Computed values

1. CaSi/O-terminated diamond (111) stack: DFT (r2SCAN) interface energy -5.95 J/m²
2. V3Rh on SiGe(001): DFT (r2SCAN) interface energy 0.79 J/m²
3. NiAs2 on AlGaN2(10-10): DFT (r2SCAN) interface energy 2.19 J/m²
4. VZn3/α-Ga2O3 (0001) stack: DFT (r2SCAN) interface energy 1.59 J/m²
5. K/Cd2SeTe (001) stack: DFT (r2SCAN) interface energy -1.90 J/m²
6. Au2Pb/AlN (000-1) stack: DFT (r2SCAN) interface energy 1.44 J/m²
7. RuZn3/CdZnTe2 (001) stack: DFT (r2SCAN) interface energy 0.84 J/m²
8. Nb3In on GaAs(110): DFT (r2SCAN) interface energy 0.50 J/m²
9. CuZn on 6H-SiC(0001): DFT (r2SCAN) interface energy 2.27 J/m²
10. Mo5Si3/Si (111) stack, with Ca segregated at the interface: DFT (r2SCAN) interface energy 0.85 J/m²
11. MgAg/Ge (110) stack: DFT (r2SCAN) interface energy 0.55 J/m²
12. Cu on Si(110): DFT (r2SCAN) interface energy 0.86 J/m²
13. V3Si on AlP(001): DFT (r2SCAN) interface energy 0.61 J/m²
14. HfCo/diamond (100) stack: DFT (r2SCAN) interface energy 3.21 J/m²
15. V5Si3 on AlN(10-10): DFT (r2SCAN) interface energy 3.03 J/m²
16. ReO3 on GaN(000-1): DFT (r2SCAN) interface energy -0.86 J/m²
17. Sc5Si3/GaN (0001) stack: DFT (r2SCAN) interface energy -0.49 J/m²
18. Co2Si/β-Ga2O3 (100) stack: DFT (r2SCAN) interface energy 2.22 J/m²
19. TaSi2/Si (100) stack, with Se segregated at the interface: DFT (r2SCAN) interface energy 1.52 J/m²
20. TaNi2 on β-Ga2O3(100): DFT (r2SCAN) interface energy 1.17 J/m²
21. Ga/AlP (001) stack: DFT (r2SCAN) interface energy 0.67 J/m²
22. Ni2In3 on Ge(110): DFT (r2SCAN) interface energy 0.82 J/m²
23. GdSi on Si(110), with segregated H: DFT (r2SCAN) interface energy 0.76 J/m²
24. Y5Sn3/diamond (110) stack: DFT (r2SCAN) interface energy 3.66 J/m²
25. Be4B on SiGe(110): DFT (r2SCAN) interface energy 1.29 J/m²
26. NiSi/Si (100) stack, with Ca segregated at the interface: DFT (r2SCAN) interface energy 1.05 J/m²
27. YRh/c-BN (001) stack: DFT (r2SCAN) interface energy 2.99 J/m²
28. Re/4H-SiC (000-1) stack: DFT (r2SCAN) interface energy 1.88 J/m²
29. TiAl on c-BN(001): DFT (r2SCAN) interface energy 2.06 J/m²
30. NiB/β-Ga2O3 (100) stack: DFT (r2SCAN) interface energy 1.83 J/m²
31. ScCu/Si (100) stack: DFT (r2SCAN) interface energy -0.91 J/m²
32. VSi2/AlGaN2 (000-1) stack: DFT (r2SCAN) interface energy 1.23 J/m²